- Ag2CdGeSe3Te [Cm], (010) surface, 4.2 Å film: HISS calculated band gap 2.80 eV
- Ni8ZnHg5Ge2 [Amm2, orthorhombic]: PET-OMat-S (machine-learned potential) highest zone-centre vibration of the computed cell 217.4 cm⁻¹
- CaTiIr2Ge (100) surface [I-4m2, tetragonal], 4.0 Å slab: HSE06 hybrid DFT (remark: doubtful: it includes the strain energy of another functional's geometry) surface energy 1.50 J/m2
- VFe2Pt2 [C2/m], (001) surface, 8.5 Å film: r2SCAN meta-GGA (remark: doubtful) magnetic moment 0.89 μB/atom
- MoIr3 [P63/mmc], (10-10) surface, 4.7 Å film: HSE06 hybrid DFT work function 4.93 eV
- MoCo2Pt (100) surface [I-4m2, tetragonal], 3.7 Å slab: MACE-MPA-0 (machine-learned potential) surface energy 2.41 J/m2
- Ru5Ni3 (11-20) surface [P-6m2, hexagonal], 6.6 Å slab: GAM density of states within about 0.2 eV of the Fermi level 1.715 states/eV per atom
- Sc4ZrRh5 (101) surface [P4/mmm, tetragonal], 12.4 Å slab: r2SCAN meta-GGA density of states within about 0.2 eV of the Fermi level 0.635 states/eV per atom